Computed values

diffusion of the Si vacancy along the coincidence interface of B20 CoSi(001) with Ru(0001) (matched at 5:15 surface cells, rotated by 11.6°, Ru strained by 2.5% and -1.4%) was studied in r2SCAN meta-GGA (remark: this method missed its lab check; an idealized interface; the host has moments that may be an artifact; not relaxed in its magnetic state; the interface was relaxed in a higher electronic state), where its point-defect segregation energy from bulk CoSi (negative if exothermic) equals -0.90 eV. Within HSE06-D3(BJ)//r2SCAN+rVV10, the etch step HF(g) → F (on 1 In and 1 Zn) + H (on 1 O) (HF splitting its H-F bond, starting over In and O) on bare amorphous InGaZnO4 (1.16 nm² cell) (remark: not checked against measurements; one patch of a glass that a learned potential made) is found to have a ΔE_ads before reaction (negative if bound) of -0.75 eV and an energy of reaction, separated reactants to product of -1.53 eV. Within r2SCAN+rVV10, MoF6 adsorbed on amorphous TiO2 with 4.1 OH/nm² (1.46 nm² cell) (remark: not checked against measurements; one patch of a glass that a learned potential made) is found to have an adsorption energy for molecular (undissociated) adsorption, negative if favorable of -1.05 eV. the dissociation of [Cd(OH)3(H2O)]⁻ into [Cd(OH)4]²⁻ and H⁺ in water was studied in PBE0-D3(BJ)/SMD//B3LYP-D4 with no outer waters and a literature proton hydration energy (remark: the same calculation in ωB97M-V/SMD missed its lab check; the method's mean absolute error on like measurements is 4.1 log units; a structure keeps a stray imaginary mode), where its acid dissociation constant (pKa) at 25 °C equals 19.3. Within transition-state theory on optB88-vdW//r2SCAN+rVV10 (no better than guessing on published processes), the initial uptake of tricarbonyl(1,3-cyclohexadiene)ruthenium after the inhibitor butanal (100 Pa; a layer with a one-molecule gap in each cell wherever it stays) on bare Ru(0001) versus amorphous SiO2 with 4.1 OH per nm² (precursor at 10 Pa) (remark: r2SCAN+rVV10 missed its lab check on sticking probabilities; first steps on ideal surfaces, not a film's selectivity; one patch of a glass that a learned potential made; the limits are for a further step that takes 1 s or no time; the slab has a lower form; this approach missed its lab check on selectivity; uptake on Ru(0001) may be too high; uptake on SiO2 may be too low) is found to have a lower limit of log10 of the uptake-rate ratio Ru(0001)/SiO2 at 150 °C of -5.5, a lower limit of log10 of the uptake-rate ratio Ru(0001)/SiO2 at 250 °C of -4.7, a lower limit of log10 of the uptake-rate ratio Ru(0001)/SiO2 at 350 °C of -4.0, an orders of magnitude by which uptake on Ru(0001) is faster than on SiO2 at 150 °C, upper limit of 3.0, an orders of magnitude by which uptake on Ru(0001) is faster than on SiO2 at 250 °C, upper limit of 3.8 and an orders of magnitude by which uptake on Ru(0001) is faster than on SiO2 at 350 °C, upper limit of 2.9. Within rev-vdW-DF2, free-standing phosphorene monolayer with Ti at one P site (remark: such values missed their lab check) is found to have a (+/0) donor level above the valence band of -0.31 eV, a donor ionization energy (+/0) of 1.09 eV, a CTL (+1/0) w.r.t. vacuum of -5.46 eV, an acceptor ionization energy (0/-) of 0.93 eV, a (0/-) acceptor level below the conduction band of -0.15 eV and a CTL (0/-1) w.r.t. vacuum of -4.22 eV. barium and niobium co-doped tetragonal-phase ZrO2 (P42/nmc), at 3.12% and 6.25% of cation sites, respectively (stress-free, one quasi-random Zr29Nb2BaO64 cell) was studied in r2SCAN meta-GGA (remark: not checked against measurements; the tetragonal cell is distorted, and is tetragonal only on average), where its theoretical band gap (counting any defect levels) equals 3.7 eV. an M-phase (P21/c) HfO2 (110) film with 8 layers of metal ions and vacuum on both sides (with 4 H2O taken up on each face per 38 Å² cell) was studied in one-shot HSE06 on r2SCAN+rVV10 orbitals and geometries (remark: this method missed its lab check; some molecules are loosely bound and turn easily; sensitive to the arrangement of H; the k-mesh can miss a band edge), where its ionisation energy I from bulk Ev (mean of top and bottom faces) equals 7.42 eV. Within RPBE at r2SCAN's lattice, a nearest-neighbor B(C)–O(C) pair in 4H-silicon carbide (4H polytype, charge +1, Cs symmetry) is found to have an average distance between the defect B atom and 3 neighboring Si atoms of 1.889 Å and an average distance between the defect O atom and 3 neighboring Si atoms of 1.940 Å. Within r2SCAN + SOC, tetragonal TlPd5Se (P4/mmm, tetragonal) (r2SCAN structure) is found to have a ballistic-limit conductance per cross-sectional area, current crossing the (001) plane of 0.363 ×10¹⁵ S/m², a ballistic-limit conductance per cross-sectional area, current crossing the (100) plane of 0.355 ×10¹⁵ S/m², a ballistic-limit conductance per cross-sectional area, current crossing the (110) plane of 0.397 ×10¹⁵ S/m², a ballistic-limit conductance per cross-sectional area, current crossing the (101) plane of 0.379 ×10¹⁵ S/m² and a ballistic-limit conductance per cross-sectional area, current crossing the (111) plane of 0.395 ×10¹⁵ S/m². oxygen-vacancy–sulfur complex near the interface of an amorphous Al2O3 film on amorphous InGaZnO4 (2.0 Å into the amorphous Al2O3 from interface 1) was studied in r2SCAN meta-GGA (remark: one site in one model; the same calculation in HSE06 missed its lab check), where its defect level (+2/0) above EV of a-InGaZnO4 equals 1.19 eV. Rh2Si (Pnma) (0.2 at.% excess Rh) was studied in PBEsol + transition-state theory with r2SCAN vibrations (remark: the same calculation in r2SCAN missed its lab check on diffusion in compounds; a lower path may exist), where its Ea of the net-transport (non-tracer) diffusivity of Si along a at 300 °C equals 3.40 eV, its lg D of Si parallel to a at 100 °C, mass-transport diffusivity rather than tracer diffusivity, D in cm² s⁻¹ equals -48.5, its lg D of Si parallel to a at 300 °C, mass-transport diffusivity rather than tracer diffusivity, D in cm² s⁻¹ equals -32.6 and its lg D of Si parallel to a at 400 °C, mass-transport diffusivity rather than tracer diffusivity, D in cm² s⁻¹ equals -28.2. Within r2SCAN+rVV10, the band of the N-C stretch of CH3 bonded to N (mixed with the rock of CH3 bonded to C; the lower in wavenumber of 2 such; 2 modes per cell) at the reacting site after the step Hf(NEtMe)4 → Hf(NEtMe)3* + NEtMe* on bare buckled-dimer Si(100)-p(2×2) surface (1.2 nm² cell) (remark: the product may have lower forms) is found to have a d_avg of the bonds involved in the stretching mode of 1.468 Å, a longitudinal Cartesian force constant between the bonded atoms of 17.7 eV/Å² and a fraction of the band's vibrational character from the assigned motion of 31 %. An O atom (bonded to 3 In and 1 Ga; 3.91 Å from the defect) at interstitial H (charge -1; as a hydroxyl; nearest metals Ga at 2.4 Å, In at 2.5 Å, Ga at 3.0 Å, In at 3.3 Å and Ga at 3.3 Å) in amorphous In-Ga-Zn oxide (In:Ga:Zn = 1:2:1) was studied in r2SCAN meta-GGA (remark: such values missed their lab check; a learned potential made the glass; metals trap two of the electrons, and in HSE06 such forms are almost never as stable as charge +1; includes a lasting rearrangement of the glass), where its ¹⁷O quadrupole coupling C_Q (eQV_zz/h) equals 3.90 MHz and its quadrupolar asymmetry parameter ηQ equals 0.71. Within r2SCAN meta-GGA, an O atom (bonded to 1 In and 2 Ga; 2.90 Å from the defect) at an O vacancy (charge 0; the missing O was bonded to 2 In and 2 Ga; nearest metals Ga at 1.8 Å, In at 1.8 Å, Ga at 2.2 Å, In at 2.8 Å and Ga at 3.5 Å) in indium gallium oxide (amorphous, 1 In per 2 Ga) (remark: not checked against measurements; a learned potential made the glass; includes a lasting rearrangement of the glass; with the core hole its sign may differ) is found to have an O 1s binding energy shift in the initial-state approximation, relative to the O mean in the pristine film of -0.02 eV and a defect-induced initial-state shift in the O 1s binding energy of the same atom of 0.39 eV. gaseous AlCl (name: aluminium monochloride) was studied in PBE0-D3(BJ)//ωB97X-D3(BJ) (remark: not checked against measurements; more diffuse functions might bind the anion more), where its EA_adiab equals 0.27 eV and its vertical detachment energy (VDE) of the anion equals 0.35 eV.